Simulation summary

We ran rev-vdW-DF2 on an ordered monolayer of the silanetriol C6H7F9O3Si (O-H* + R-Si(OH)3 → O-Si(OH)2R* + H2O, R = 1H,1H,2H,2H-perfluorohexyl) on β-Si₃N₄(0001) terminated with 6.0 OH nm⁻² and 6.0 NH nm⁻² (2 molecules per nm², 1 per cell) (remark: not checked against measurements; the silanes aren't cross-linked; the uncoated surface has a lower, rebuilt form) and found that its reaction energy per molecule (from the uncoated surface and the gas, negative if favourable) is -1.09 eV and its reaction energy per area (from the uncoated surface and the gas, negative if favourable) is -2.2 eV/nm². We ran r²SCAN+rVV10 on rev-vdW-DF2 geometries on an ordered monolayer of the phosphonic acid C12H24F3O3P (R-PO(OH)2 → RPO3H* + H*, R = 12,12,12-trifluorododecyl, H* on a surface anion) on bare GaN(10-10) (3.04 molecules per nm², 1 per cell) (remark: not checked against measurements; protons moved, so the layer isn't quite the equation's product) and found that its reaction energy per molecule (from the uncoated surface and the gas, negative if favourable) is -6.49 eV. We ran BEEF-vdW on rev-vdW-DF2 geometries on an ordered monolayer of the carboxylic acid C13H23F3O2 (R-COOH → RCOO* + ½ H2, R = 12,12,12-trifluorododecyl) on bare Ni(111) (4.81 molecules per nm², 1 per cell) (remark: not checked against measurements) and found that its reaction energy per molecule (from the uncoated surface and the gas, negative if favourable) is -1.32 eV and its work function of the uncoated surface is 5.28 eV. When an ordered monolayer of the carboxylic acid C12H22O2 (R-COOH → RCOO* + ½ H2, R = undec-10-enyl) on clean Ru(0001) (4.54 molecules per nm², 2 per cell) is calculated with optB88-vdW on rev-vdW-DF2 geometries (remark: not checked against measurements), the reaction energy per molecule (from the uncoated surface and the gas, negative if favourable) is -2.60 eV. When an ordered monolayer of the alkyne C8H6 (R-C≡CH → RCC* + ½ H2, R = phenyl) on bare Pt(111) (3.75 molecules per nm², 1 per cell) is calculated with rev-vdW-DF2 (remark: not checked against measurements), the reaction energy per molecule (from the uncoated surface and the gas, negative if favourable) is -1.73 eV, the reaction energy per area (from the uncoated surface and the gas, negative if favourable) is -6.5 eV/nm² and the work function of the uncoated surface is 5.99 eV. When an ordered monolayer of the carboxylic acid C5H10O2 (R-COOH → RCOO* + H*, R = butyl, H* on a surface anion) on unmodified MgO (100) surface (3.25 molecules per nm², 2 per cell) is calculated with r²SCAN+rVV10 on rev-vdW-DF2 geometries (remark: not checked against measurements), the reaction energy per molecule (from the uncoated surface and the gas, negative if favourable) is -1.91 eV. When an ordered monolayer of the thiol C11H25NS (R-SH → RS* + ½ H2, R = 11-aminoundecyl) on unmodified RuAl (110) surface (3.99 molecules per nm², 1 per cell) is calculated with optB88-vdW on rev-vdW-DF2 geometries (remark: not checked against measurements; r2SCAN+rVV10's magnetism here may be an artefact), the reaction energy per molecule (from the uncoated surface and the gas, negative if favourable) is -3.44 eV. We ran r²SCAN+rVV10 on rev-vdW-DF2 geometries on an ordered monolayer of the carboxylic acid C8H8O2 (R-COOH → RCOO* + H*, R = benzyl, H* on a surface anion) on unmodified AlN (101̄0) surface (3.24 molecules per nm², 1 per cell) (remark: not checked against measurements) and found that its reaction energy per molecule (from the uncoated surface and the gas, negative if favourable) is -5.32 eV. We ran optB88-vdW on rev-vdW-DF2 geometries on an ordered monolayer of the phosphonic acid C10H6F17O3P (R-PO(OH)2 → RPO3H* + ½ H2, R = 1H,1H,2H,2H-perfluorodecyl) on clean Pd(111) (3.05 molecules per nm², 1 per cell) (remark: not checked against measurements; r2SCAN+rVV10's magnetism here may be an artefact) and found that its reaction energy per molecule (from the uncoated surface and the gas, negative if favourable) is -2.23 eV. We ran optB88-vdW on rev-vdW-DF2 geometries on an ordered monolayer of the thiol C18H38S (R-SH → RS* + ½ H2, R = octadecyl) on unmodified NiAl (110) surface (4.33 molecules per nm², 1 per cell) (remark: not checked against measurements) and found that its reaction energy per molecule (from the uncoated surface and the gas, negative if favourable) is -3.14 eV. When an ordered monolayer of the thiol C6H6S (R-SH → RS* + ½ H2, R = phenyl) on clean Cu(110) (4.46 molecules per nm², 2 per cell) is calculated with r²SCAN+rVV10 on rev-vdW-DF2 geometries (remark: not checked against measurements; without the metal adatoms that real thiolates bind; a thicker slab binds a little more weakly), the reaction energy per molecule (from the uncoated surface and the gas, negative if favourable) is -1.94 eV. When an ordered monolayer of the silanetriol C11H24O3Si (O-H* + R-Si(OH)3 → O-Si(OH)2R* + H2O, R = undec-10-enyl) on 4H-SiC(0001), with one OH on each top Si atom (4.07 molecules per nm², 1 per cell) is calculated with rev-vdW-DF2 (remark: not checked against measurements; on the hexagonally stacked one of this polytype's two terraces; the silanes aren't cross-linked), the reaction energy per molecule (from the uncoated surface and the gas, negative if favourable) is -1.17 eV and the reaction energy per area (from the uncoated surface and the gas, negative if favourable) is -4.8 eV/nm². When an ordered monolayer of C6H6O (R-OH → RO* + H*, R = phenyl, H* on a surface anion) on bare rutile TiO2(110) (2.61 molecules per nm², 1 per cell) is calculated with optB88-vdW on rev-vdW-DF2 geometries (remark: not checked against measurements; sensitive to the slab's thickness), the reaction energy per molecule (from the uncoated surface and the gas, negative if favourable) is -1.68 eV. We ran BEEF-vdW on rev-vdW-DF2 geometries on an ordered monolayer of the alcohol C8H18O (R-OH → RO* + H*, R = octyl, H* on a surface anion) on bare β-Ga2O3(010) (1.46 molecules per nm², 1 per cell) (remark: not checked against measurements; the uncoated surface has a lower, rebuilt form; includes a rearrangement of the surface) and found that its reaction energy per molecule (from the uncoated surface and the gas, negative if favourable) is -2.86 eV. We ran optB88-vdW on rev-vdW-DF2 geometries on an ordered monolayer of the alkyne C8H6 (R-C≡CH → RCC* + ½ H2, R = phenyl) on bare Al(111) (4.15 molecules per nm², 2 per cell) (remark: not checked against measurements; a thicker slab binds a little more weakly) and found that its reaction energy per molecule (from the uncoated surface and the gas, negative if favourable) is -1.16 eV. We ran r²SCAN+rVV10 on rev-vdW-DF2 geometries on an ordered monolayer of the amine C4H11N (R-NH2 → RNH2*, R = butyl) on clean rutile SnO₂(110) (3.11 molecules per nm², 2 per cell) (remark: not checked against measurements; sensitive to the slab's thickness) and found that its reaction energy per molecule (from the uncoated surface and the gas, negative if favourable) is -2.22 eV. We ran BEEF-vdW on rev-vdW-DF2 geometries on an ordered monolayer of the sulfonic acid C6H6O3S (R-SO3H → RSO3* + H*, R = phenyl, H* on a surface anion) on bare tetragonal SrTiO3(001), TiO2-ended (3.3 molecules per nm², 1 per cell) (remark: not checked against measurements) and found that its reaction energy per molecule (from the uncoated surface and the gas, negative if favourable) is -2.60 eV. We ran rev-vdW-DF2 on an ordered monolayer of the silanetriol C10H7F17O3Si (O-H* + R-Si(OH)3 → O-Si(OH)2R* + H2O, R = 1H,1H,2H,2H-perfluorodecyl) on Si(111), with one OH on each top Si atom (2.23 molecules per nm², 2 per cell) (remark: not checked against measurements; the silanes aren't cross-linked) and found that its reaction energy per molecule (from the uncoated surface and the gas, negative if favourable) is -1.68 eV and its reaction energy per area (from the uncoated surface and the gas, negative if favourable) is -3.8 eV/nm². We ran rev-vdW-DF2 on an ordered monolayer of the amine C12H27N (R-NH2 → RNH2*, R = dodecyl) on bare TiC(100) (3.57 molecules per nm², 1 per cell) (remark: not checked against measurements) and found that its reaction energy per molecule (from the uncoated surface and the gas, negative if favourable) is -1.79 eV, its reaction energy per area (from the uncoated surface and the gas, negative if favourable) is -6.4 eV/nm² and its work function of the uncoated surface is 4.72 eV. When an ordered monolayer of the amine C12H27N (R-NH2 → RNH2*, R = dodecyl) on bare hexagonal La2O3(0001) (3.74 molecules per nm², 2 per cell) is calculated with optB88-vdW on rev-vdW-DF2 geometries (remark: not checked against measurements), the reaction energy per molecule (from the uncoated surface and the gas, negative if favourable) is -2.11 eV. We ran rev-vdW-DF2 on an ordered monolayer of C6H6O (R-OH → RO* + H*, R = phenyl, H* on a surface anion) on bare rutile GeO2(110) (3.74 molecules per nm², 2 per cell) (remark: not checked against measurements; sensitive to the slab's thickness) and found that its reaction energy per molecule (from the uncoated surface and the gas, negative if favourable) is -1.49 eV and its reaction energy per area (from the uncoated surface and the gas, negative if favourable) is -5.6 eV/nm². When an ordered monolayer of the carboxylic acid C7HF5O2 (R-COOH → RCOO* + ½ H2, R = pentafluorophenyl) on clean Ir(111) (3.93 molecules per nm², 2 per cell) is calculated with r²SCAN+rVV10 on rev-vdW-DF2 geometries (remark: not checked against measurements; a thicker slab probably binds a little more strongly), the reaction energy per molecule (from the uncoated surface and the gas, negative if favourable) is -1.54 eV. When an ordered monolayer of the alkyne C8H6 (R-C≡CH → RCC* + ½ H2, R = phenyl) on clean Au(111) (4.58 molecules per nm², 2 per cell) is calculated with rev-vdW-DF2 (remark: not checked against measurements; without the herringbone reconstruction), the reaction energy per molecule (from the uncoated surface and the gas, negative if favourable) is -0.25 eV, the reaction energy per area (from the uncoated surface and the gas, negative if favourable) is -1.2 eV/nm² and the work function of the uncoated surface is 5.48 eV. We ran optB88-vdW on rev-vdW-DF2 geometries on an ordered monolayer of the phosphonic acid C8H19O3P (R-PO(OH)2 → RPO3H* + ½ H2, R = octyl) on bare θ-TaN(0001), ending in Ta (4.48 molecules per nm², 1 per cell) (remark: not checked against measurements; the uncoated surface has a lower, rebuilt form) and found that its reaction energy per molecule (from the uncoated surface and the gas, negative if favourable) is -4.07 eV. When an ordered monolayer of the thiol C18H38S (R-SH → RS* + H*, R = octadecyl, H* on a surface anion) on bare (001)-oriented monoclinic ZrO₂ surface (2.48 molecules per nm², 2 per cell) is calculated with optB88-vdW on rev-vdW-DF2 geometries (remark: not checked against measurements; the surface may rebuild to a lower form; includes a rearrangement of the surface), the reaction energy per molecule (from the uncoated surface and the gas, negative if favourable) is -3.48 eV. We ran optB88-vdW on rev-vdW-DF2 geometries on an ordered monolayer of the alkyne C10H18 (R-C≡CH → RCC* + ½ H2, R = octyl) on clean Ta(110) (5.21 molecules per nm², 2 per cell) (remark: not checked against measurements) and found that its reaction energy per molecule (from the uncoated surface and the gas, negative if favourable) is -4.45 eV. When an ordered monolayer of the alcohol C18H38O (R-OH → RO* + ½ H2, R = octadecyl) on bare TiN(100) (4.48 molecules per nm², 2 per cell) is calculated with r²SCAN+rVV10 on rev-vdW-DF2 geometries (remark: not checked against measurements), the reaction energy per molecule (from the uncoated surface and the gas, negative if favourable) is -2.94 eV and the work function of the uncoated surface is 2.78 eV. When an ordered monolayer of the thiol C11H24OS (R-SH → RS* + H*, R = 11-hydroxyundecyl, H* on a surface anion) on pristine (101̄0) surface of wurtzite ZnO (2.98 molecules per nm², 1 per cell) is calculated with optB88-vdW on rev-vdW-DF2 geometries (remark: not checked against measurements), the reaction energy per molecule (from the uncoated surface and the gas, negative if favourable) is -3.24 eV.